Computed values

Calculations on BiLaSr [No. 44] with r2SCAN yield an average distance between La and its 5 nearest neighbours of 3.500 Å.